Calculated properties

Formula	Case	Method	Remark	Thermodynamic transition level ε(+1/0) relative to the valence band maximum of amorphous ZrO2 [eV]
Al-on-Zr substitutional defect near the amorphous ZrO2/amorphous Al2O3 heterointerface	1.3 Å from interface 1 in a-ZrO2, coordinated by 7 O	r2SCAN meta-GGA	one site in one model; a metastable level in HSE06; involves a charge at which the stack's own anions bond to each other; not converged with the cell's size; the same calculation in HSE06 missed its lab check	1.46
missing O atom with F added, near the boundary of amorphous ZrO2 on amorphous SiO2	distance from interface 1 into the amorphous ZrO2: 0.3 Å	r2SCAN meta-GGA	one site in one model; the glass itself may hold the carrier; the same calculation in HSE06 missed its lab check	3.88